[Stillinger-Weber (force field)] Cd2Zn3S3Se2 [R3m]: lowest optical phonon at the zone centre (negative if imaginary) = 50.48 cm⁻¹
[PBEsol] FeMn [No. 187], P6̄m2-ordered, unlike-pair fraction 64% (remark: doubtful: the cells may be in different spin or electronic states, so their differences needn't come from the stated change): energy relative to the P-3m1 order = 18.58 meV/atom
[PBEsol] Co₄Pd₄Pt [No. 139], with the lattice vectors of Co₄PtNi₄: net moment = 0.88 μB/atom
[r2SCAN] PtCu6In [P-6m2]: volume = 13.1 Å³/atom
[MACE-MPA-0 (machine-learned potential)] CaCu₂Ga [No. 166]: shear modulus (Hill average) = 26.46 GPa, Young's modulus (Hill average) = 66.99 GPa, elastic constant C11 = 133.1 GPa, elastic constant C12 = 50.90 GPa, elastic constant C13 = 10.93 GPa, elastic constant C33 = 62.81 GPa
[PET-MAD-S 1.6 (machine-learned potential)] Ag₂BaGeSSe₃ [No. 8]: volume = 26.1 Å³/atom
[r2SCAN] FePdSb [No. 129], +−+− spin arrangement (remark: doubtful): energy relative to the parallel start = 305.7 meV per Fe atom
[N12] B₄CoCr₆Fe [No. 38], (001)-plane biaxial strain: -0.8%: calculated band gap = 0.00 eV
[r2SCAN] Co₇CuNi₂ [No. 156], -1.2% [0001] uniaxial strain: mean transverse strain = 0.266 %
[GW (G₀W₀@r²SCAN)] GeSiCSn [I212121], +1% uniaxial strain along [010]: calculated band gap = 0.91 eV
[r2SCAN] BiIn [No. 187]: energy of formation = 0.13 eV/atom
[TM] Ca3Cu2O5 [Immm]: density of states within about 0.2 eV of the Fermi level = 0.233 states/eV per atom
[PBE+U] GeMn3NiO7 [P63]: energy of formation = -1.84 eV/atom
[SCAN] KMoO₆Os [No. 149]: energy of formation = -1.68 eV/atom
[r2SCAN] CoO₆SbSr₂ [No. 87] (remark: not the ground state): calculated band gap = 0.59 eV
[PET-MAD-S 1.6 (machine-learned potential)] InNTi₂ MAX phase, (101̄0)-plane biaxial strain: +1.6%: energy relative to the unstrained cell = 5.740 meV/atom, mean in-plane stress, positive in tension = 3.983 GPa